First-principles data

Zr<sub>2</sub>ZnN in R-3m, substitutional tin impurity at the zirconium site (Sn<sub>Zr</sub>), 1 out of 14 / r²SCAN+rVV10 / substitutional energy: 1.76 eV